Simulation summary

Q: What does r²SCAN give for Sc on Hf's site next to a vacancy of O in HfZrO4 [Pc] (on the O site with 2 Hf + 1 Zr neighbours at a mean 2.11 Å, net spin 0 μB at charge +1 and 1 μB at charge 0) (remark: the host also self-traps holes; such energies were too low in their lab check)?
A: The classical (Franck-Condon) emission energy for radiative hole capture at charge 0 is 2.19 eV and the optical ionization energy (vertical) for hole detrapping from charge +1 is 4.23 eV.